PBE0 gives SnGe2Si5 (Cm) (remark: doubtful: it includes the strain energy of another functional's geometry) a ΔE_mix vs. Cm Sn3Si5 and Cm Ge3Si5 of 19.43 meV/atom.